We ran TASK on r²SCAN geometries on monoclinic β-Ga2O3 (C2/m) with 1.67% of the Ga atoms replaced by Ce (6.3×10²⁰ cm⁻³) (periodically repeated neutral dopants, site with 6 O neighbors, r2SCAN lattice constants of the pristine host, no SOC) (remark: not checked against measurements; dopant states pin the Fermi level, so the carrier count is an estimate) and found that its mean energy of the second-lowest majority-spin Ce f level in the conduction band (above the valence band edge) is 5.60 eV, its bottom of the second-lowest majority-spin Ce f level in the conduction band (above the valence band edge) is 5.44 eV, its top of the second-lowest majority-spin Ce f level in the conduction band (above the valence band edge) is 5.70 eV, its filling of the second-lowest majority-spin Ce f level in the conduction band is 0.0 % and its share on Ce of the second-lowest majority-spin Ce f level in the conduction band is 93 %.
We ran TASK on r²SCAN geometries on MgZnO2 (Pmc21) with 12.5% of the Mg sites occupied by Ce (2.6×10²¹ cm⁻³) (atomically ordered alloy, neutral dopants on a regular lattice, r2SCAN cell of the dopant-free crystal, SOC off) (remark: not checked against measurements) and found that its mean energy of the second-lowest majority-spin Ce f level in the conduction band (above the valence band edge) is 5.78 eV, its bottom of the second-lowest majority-spin Ce f level in the conduction band (above the valence band edge) is 5.39 eV, its top of the second-lowest majority-spin Ce f level in the conduction band (above the valence band edge) is 7.02 eV, its filling of the second-lowest majority-spin Ce f level in the conduction band is 0.0 % and its share on Ce of the second-lowest majority-spin Ce f level in the conduction band is 91 %.